[RPBE] monoclinic InSc2BN4 in Cm, +0.75% biaxial strain parallel to (010) (remark: doubtful: this method may have relaxed the cell to another structure than the given one): electron effective mass = 0.34 m₀
[DFT (PBEsol)] monoclinic HfSi5Ge6 in C2 (remark: doubtful: the gap is so narrow that the bands may be inverted): electron effective mass = 0.41 m₀
[PBE+D4] trigonal InGa3Se2S2 in P3m1, external pressure of 2 GPa: electron effective mass = 0.13 m₀
[DFT (r2SCAN)] cubic CaSO4 in F-43m, ε_[111] = +2%, uniaxial: electron effective mass = 0.71 m₀
[DFT (PBEsol)] Ta3VO10 in Pm, at 8 GPa: electron effective mass = 0.72 m₀
[DFT (PBEsol)] alpha-Si3N4, +0.5% biaxial strain parallel to (0001): electron effective mass = 0.69 m₀ [expt.: Si3N4 (amorphous): electron mass 0.5 m_e (film, approximate value)]
[DFT-LDA] spinel Na2WO4, ε_[111] = -3%, uniaxial: electron effective mass = 0.52 m₀
[PBEsol+D3] ZnSnCl6 in R-3: electron effective mass = 0.47 m₀